MoP (P-6m2), dissolved Ir, rich limits set by the pure elements or spontaneous vacancies, ignoring other compounds
functional: RPBE on r2SCAN geometries
remark: the same calculation in r2SCAN missed its lab check; this route is in doubt
equilibrium activation energy of diffusion by Mo vacancies, from its most stable site (Mo-rich): 5.51 eV
equilibrium activation energy of diffusion by P vacancies, from its most stable site (Mo-rich): 3.62 eV
equilibrium activation energy of diffusion by Mo vacancies, from its most stable site (P-rich): 4.26 eV
equilibrium activation energy of diffusion by P vacancies, from its most stable site (P-rich): 7.38 eV

orthorhombic dimolybdenum carbide (Pbcn), Os solute, chemical potentials bounded by the elemental phases or spontaneous vacancy formation, competing compounds not considered
functional: r2SCAN
remark: this method missed its lab check
equilibrium activation energy of diffusion by Mo vacancies, from its most stable site (Mo-rich): 4.97 eV
equilibrium activation energy of diffusion by Mo vacancies, from its most stable site (C-rich): 4.72 eV

hexagonal molybdenum monocarbide (P-6m2), Rh solute, chemical potentials bounded by the elemental phases or spontaneous vacancy formation, competing compounds not considered
functional: optB86b-vdW on r2SCAN geometries
remark: the same calculation in r2SCAN missed its lab check
equilibrium activation energy of diffusion by Mo vacancies, from its most stable site (Mo-rich): 8.99 eV
equilibrium activation energy of diffusion by Mo vacancies, from its most stable site (C-rich): 8.54 eV

Mo3Si (Pm-3n), dissolved Zn, rich limits set by the pure elements or spontaneous vacancies, ignoring other compounds
functional: PBEsol on r2SCAN geometries
remark: the same calculation in r2SCAN missed its lab check; this route is in doubt
equilibrium activation energy of diffusion by Mo vacancies, from its most stable site (Mo-rich): 6.30 eV
equilibrium activation energy of diffusion by Mo vacancies, from its most stable site (Si-rich): 3.84 eV

cubic Mo3Al (Pm-3n), Nb solute, chemical potentials bounded by the elemental phases or spontaneous vacancy formation, competing compounds not considered
functional: optB86b-vdW on r2SCAN geometries
remark: the same calculation in r2SCAN missed its lab check; this route is in doubt
equilibrium activation energy of diffusion by Mo vacancies, from its most stable site (Mo-rich): 6.51 eV
equilibrium activation energy of diffusion by Mo vacancies, from its most stable site (Al-rich): 6.21 eV